Simulation summary

Crystal; Symmetry; System; Method; Substitution energy [eV]
BaSrAg2Te2F2; P4mm; Pb substituting for Sr, 1 in 4; r2SCAN meta-GGA; 4.08